DFT results

compound & space group & case & functional & remark & result & measured \\
\hline
WC-type niobium nitride & P$\bar{6}$m2, No. 187 & [11$\bar{2}$0]–[1$\bar{1}$00] shear strain: +4.5% & PBEsol & doubtful & ρ(300 K) 21 uOhm cm & unstrained NbN (fcc, Fm-3m): resistivity 78 μΩ cm \\
Zn$_{3}$BeS$_{3}$Te & P3m1, No. 156 & - & r²SCAN & - & electron effective mass 0.22 mₑ & - \\
SnHf$_{2}$SSe$_{5}$ & Cm, No. 8 & ε_[010] = +3%, uniaxial & r2SCAN+D3(BJ) & - & wavenumber of the lowest-lying optical phonon at the Brillouin zone centre (negative if imaginary) 46.52 cm-1 & - \\
ordered LiCl$_{0.75}$Br$_{0.25}$ & Pm$\bar{3}$m, No. 221 & -1.2% (001) biaxial strain & HSE06+BSE & - & binding energy E$_{b}$ of the lowest-energy direct exciton 0.670 eV; optical gap (lowest bright exciton) 6.665 eV; refractive index at λ = 589 nm from the Bethe–Salpeter equation 1.902 & - \\
CaInGeH & P3m1 & - & PBE0 & - & theoretical minimum vertical band gap 2.252 eV & - \\
HfSc$_{3}$ & Immm, No. 71 & - & BEEF-vdW & - & DOS within ~0.4 eV of E$_{F}$ 1.578 states/eV per atom & - \\
Li2H4O2BrI & Pmm2 & - & r²SCAN & - & a 4.211 Å; b lattice parameter 6.192 Å; length of lattice vector c 5.460 Å; calculated density 2.995 g cm⁻³; avg. NN distance r$_{NN}$ 1.501 Å; shortest Li–neighbor distance in the first coordination shell 2.032 Å & - \\
Li$_{3}$AsSe$_{3}$S & Cm, No. 8 & - & rev-vdW-DF2 & - & wavenumber of the lowest-lying optical phonon at the Brillouin zone centre (negative if imaginary) 49.63 cm-1 & - \\
MgSc2GeO6 & R3 & on the lattice of MgSc2SnO6 & GW (G0W0 from HSE06) & - & theoretical VBM–CBM gap 6.5 eV & - \\
PbAg2SiSTe3 & Cm & - & LDA & - & harmonic mean of the directional hole effective masses 0.347 mₑ & - \\
AlNaSe$_{2}$ & R$\bar{3}$m, No. 166 & - & RPA@r2SCAN & - & E$_{form}$ -1.3 eV atom⁻¹ & - \\
ZnAuPtTi & I$\bar{4}$m2, No. 119 & - & LDA & - & DOS within ~0.2 eV of E$_{F}$ 0.731 states/eV per atom; mean Fermi speed 4.038 10⁵ m/s & - \\
Co$_{4}$IrTi & F$\bar{4}$3m, No. 216 & - & PBEsol & - & volume 12 A^3/atom & - \\
NaKCsP & P$\bar{3}$m1, No. 164 & - & r2SCAN+D3(BJ) & doubtful: it includes the strain energy of another functional's geometry & E$_{form}$ -0.4 eV atom⁻¹ & - \\
ZnAu$_{2}$SiSe$_{4}$ & I$\bar{4}$, No. 82 & - & HSE06 & - & volume 24 A^3/atom & - \\
tetragonal rutile tin dioxide & - & - & PET-OMAD-S (machine-learned potential) & - & Debye temperature from elastic constants 386.5 K & Debye temperature 570 K \\
germanium disulfide (GeS$_{2}$) & P2$_{1}$/c, No. 14 & - & TPSSh & - & theoretical VBM–CBM gap 3.2 eV & GeS2 (amorphous): optical gap 3.2 eV (298 K, approximate) \\
InScS$_{2}$ & R$\bar{3}$m, No. 166 & - & HSE03 & - & theoretical minimum vertical band gap 2.022 eV; energy relative to the R3m phase -6.27 meV atom⁻¹ & - \\
Ta$_{4}$Ba$_{5}$O$_{15}$ & P$\bar{3}$m1, No. 164 & +3% (0001) biaxial strain & HSE06 & - & theoretical minimum vertical band gap 4.359 eV & - \\
SnCuRuTi & I$\bar{4}$m2, No. 119 & constrained to the TiRuIrSn lattice & LDA & - & DOS within ~0.2 eV of E$_{F}$ 1.010 states/eV per atom; mean Fermi speed 1.735 10⁵ m/s & - \\
GaLiBe$_{2}$Se$_{4}$ & I$\bar{4}$2m, No. 121 & - & M06-2X & - & theoretical VBM–CBM gap 5.8 eV & - \\
lithium zinc phosphate (LiZnPO$_{4}$) & I$\bar{4}$, No. 82 & uniaxially strained by +1% along [100], zero transverse strain & optB88-vdW+U & - & strain energy per atom 0.172 meV atom⁻¹; uniaxial stress (tension positive) 0.962 GPa & - \\
AuSI & P-1 & - & DSH & - & theoretical VBM–CBM gap 0.9 eV & - \\
delafossite CoPtO$_{2}$ & - & - & CHGNet 0.3.0 (machine-learned potential) & without LO-TO splitting & highest optical phonon frequency at Γ 474 cm-1 & highest zone-centre phonon 728 cm⁻¹ (delafossite, A1g, highest of Raman-active modes only, Raman scattering) \\